First-principles data

At the vdW-DF3-opt2 level, Hf2Pt6C (space group Fm-3m) shows a formation energy of -0.45 eV per atom.